HSE06 predicts that a vacancy–Sn defect pair (V_As–Sn_Ga) in zinc blende AsGa (charge +1, spin 1/2, about Cs symmetry, nucleus: As with 3 Ga at 2.44 to 2.46 Å and 1 Sn at 2.73 Å, 5.99 Å from the atom with the most spin) (remark: this charge is never the stable one) has a CQ(⁷⁵As) of 23.1 MHz, a ηQ of 0.72, a ∫(ρ↑ − ρ↓) dV over the atom's Voronoi cell of 0.081 electrons, a s-orbital spin population in the atom's PAW sphere of 0.011 electrons, a PAW-sphere p spin population of the atom of 0.036 electrons and a d-orbital spin population in the atom's PAW sphere of 0.001 electrons.